[r2SCAN+rVV10 in VASP] NF3 adsorbed on Ru(0001) precovered with 1 ML H in fcc hollows, not dissociated, surface concentration 0.99E14 cm-2 (remark: not checked against measurements): adsorption energy, negative when adsorption is favourable = -0.21 eV
[r2SCAN ΔSCF on r2SCAN+rVV10 geometries] unpassivated silicon (100) in the p(2×2) tilted-dimer structure, Si atom (bonded to 2 C and 2 Cl) of intact adsorbed SiMe2Cl2, adsorbed at a surface density of 0.85 × 10¹⁴ per cm² (remark: not checked against measurements; at best metastable, as a reacted form is lower; less sure, as electrons probably drifted into a level that the hole pulls down): core-level Si 2p3/2 binding-energy shift (relative to Si bonded to 2 C and 2 Cl in gaseous SiMe2Cl2) = -0.34 eV, final-state (screening) part of the Si 2p3/2 shift (relative to Si bonded to 2 C and 2 Cl in gaseous SiMe2Cl2) = -1.57 eV
[transition-state theory on ωB97M-V//r2SCAN+rVV10] amorphous SiO2 surface with an OH density of 4.1 nm⁻², tricarbonyl(2,3-dimethylbutadiene)ruthenium adsorbed on a full inhibitor layer of butylphosphonic acid (bound by BuPO3H2 + OH* → PC4H10O3* + H2O; 3.4 per nm²), less one molecule per cell,, surface cell area 1.45 nm², p = 10 Pa (remark: not checked against measurements; one patch of a glass that a learned potential made; the slab has a lower form; with estimated vibrations): log10 of the fractional coverage of physisorbed or chemisorbed intact molecules in equilibrium with the gas at 250 °C, not counting reactions = -6.4
[r2SCAN] aluminum nitride, As_Al, electrically neutral: As off-centering distance d_off = 0.03 angstrom